* Zr2Te (P63/mmc), on the lattice of Zr2Se: DFT (LDA) calculated bandgap energy 0.00 eV
* Si4SeS5O2 (P1): GW (G₀W₀@r2SCAN) calculated bandgap energy 5.00 eV
* tetragonal Al4As2PSb (P-4m2): hybrid DFT (HSE06) calculated bandgap energy 1.67 eV
* orthorhombic AlS3SeW (Amm2): hybrid DFT (HSE06) calculated bandgap energy 0.00 eV